Computed values

formula & symmetry & case & experiment & method & remark & result \\
\hline
Mn3Sn & - & (10-10) film, about 9 Å thick & - & DFT-HSE06 & doubtful: the result may owe much to the strain of another method's geometry & work function φ 4.42 eV \\
Bi₂CaMg₂ & Fmmm, no. 69 & - & Bi2CaMg2 (Al2CaSi2 type, P-3m1): density 5.8 g/cm³ (direct density measurement) & DFT-HSE06 & - & a-axis length 4.475 angstrom; cell parameter along the c axis 14.80 angstrom; calculated density 5.678 g cm⁻³; avg. NN distance r_NN 3.083 angstrom; mean interatomic distance between calcium and its 8 nearest neighbouring atoms 3.632 angstrom \\
In5P3As2 & R-3m & (11-20) surface, 7.8 Å film & - & DFT (LDA) & - & work function φ 4.98 eV \\
Pb3SnO6 & R-3 & In substituting for Pb (site 1 of 2), 16.7% In & - & DFT-HSE06 & - & calculated largest gap near E_F 1.404 eV; calculated energy of the lowest unoccupied state relative to the highest occupied state 0.318 eV; net μ_spin per cell 1 μB; largest atomic spin magnetic moment 0.117 μB \\